Simulation summary

- monoclinic ZrO2 (P21/c), Cl on O's site next to interstitial F, charge +1, spin 1/2, on the O site with 3 Zr at a mean 2.09 Å, about C1 symmetry, nucleus: Zr with 7 O at 2.04 to 2.36 Å and 1 Cl at 2.92 Å, 2.18 Å from the atom with the most spin: DD-PBE0 on HSE06 geometries (remark: this charge is never the stable one; the isotropic part is numerically unsure by about 3 MHz; the isotropic part lacks core polarization) isotropic hyperfine parameter a for zirconium-91 7.33 MHz
- ordered Hf₀.₅Zr₀.₅O₂ (Pc, no. 7), F-N pair (F_O–N_O), polar orthorhombic phase, Hf and Zr in alternate (001) planes, charge -1, spin 1/2, on the O site with 1 Hf and 2 Zr at a mean 2.11 Å and the O site with 2 Hf and 2 Zr at a mean 2.19 Å, about C1 symmetry, nucleus: Zr with 7 O at 2.08 to 2.21 Å, 3.31 Å from the atom with the most spin: DFT-HSE06 (remark: hardly checked against measurements for such a metal; much of the isotropic part may be the PAW potential's error; the isotropic part is numerically unsure by about 3 MHz; the orbital term is left out, and may be large; the isotropic part lacks core polarization) isotropic hyperfine parameter a for zirconium-91 20.1 MHz